Au₂SrP (space group I4̄m2) was studied in SG4, where its mean density of states in a window of roughly ±0.4 eV centred on E_F equals 0.410 states/eV per atom.
Substitutional Co on the Al site in L21 AlRu₂Nb (1 of 8 replaced) was studied in r2SCAN+rVV10, where its mean density of states in a window of roughly ±0.4 eV centred on E_F equals 0.274 states/eV per atom, its spin polarization near the Fermi level equals 0.19 %, its total magnetic moment per cell equals 2.713 μ_B and its maximum spin magnetic moment on a single atom equals 2.237 μ_B.
In₃PtBa (space group P4/nmm) was studied in rMS-RPBEl, where its mean density of states in a window of roughly ±0.4 eV centred on E_F equals 0.488 states/eV per atom.
zirconium tritelluride (ZrTe₃) (space group P2₁/m) was studied in r2SCAN+rVV10, where its mean density of states in a window of roughly ±0.4 eV centred on E_F equals 0.273 states/eV per atom.
Within DFT-PBEsol, Pt substituting for Pd (site 3 of 7) in Pd13Cu3 (space group Amm2) (1 in 26) is found to have a mean density of states in a window of roughly ±0.4 eV centred on E_F of 1.415 states/eV per atom.
Substitutional Be on the Sn site in SnTi₂ (space group P6₃/mmc) (1 of 12 replaced) was studied in SOGGA11 (remark: doubtful: the average over energy may be far from the value at the Fermi level itself, and can even change the other way), where its mean density of states in a window of roughly ±0.4 eV centred on E_F equals 0.995 states/eV per atom.
Within DFT-PBEsol, Ga at a substitutional site in alpha-cobalt (space group P6₃/mmc) (1 of 36 replaced) is found to have a mean density of states in a window of roughly ±0.4 eV centred on E_F of 0.997 states/eV per atom, a spin polarization near the Fermi level of -44.20 % and a maximum spin magnetic moment on a single atom of 1.657 μ_B.
The neutral Ca vacancy in CuPdCa₂P₂ (space group P6̄m2) (simulation box of 24 atoms) was studied in HISS, where its mean density of states in a window of roughly ±0.4 eV centred on E_F equals 0.317 states/eV per atom.
Within DFT-r2SCAN, Zr2ScRhCu2Al3 (space group Amm2) (remark: doubtful: the average over energy may be far from the value at the Fermi level itself, and can even change the other way) is found to have a mean density of states in a window of roughly ±0.4 eV centred on E_F of 0.720 states/eV per atom.
Within DFT (LDA), Si₈CGe₇ (space group Pm) is found to have a mean density of states in a window of roughly ±0.4 eV centred on E_F of 0.077 states/eV per atom.
Within DFT-r2SCAN, substitutional Ni on the Fe site (next to 4 Al and 8 Fe) in ordered Fe₃Ga₀.₅Al₀.₅ (space group P4/mmm) (dopant: Ni, 16.7%) is found to have a mean density of states in a window of roughly ±0.4 eV centred on E_F of 0.511 states/eV per atom, a spin polarization near the Fermi level of -40.12 %, a total magnetic moment per cell of 12.91 μ_B and a maximum spin magnetic moment on a single atom of 2.701 μ_B.
Nb₂Ta₄C₅ (space group C2/m) was studied in BEEF-vdW, where its mean density of states in a window of roughly ±0.4 eV centred on E_F equals 0.351 states/eV per atom.